First-principles data

orthorhombic Ag₂Cu₂Ac₄O₄SeS₃ in Fmm2, orthorhombic | HSE06 hybrid DFT | energy relative to the composition-weighted average of Ac₄Cu₄O₄SeS₃ and Ac₄Ag₄O₄SeS₃ in their I4mm forms: 18.48 meV/atom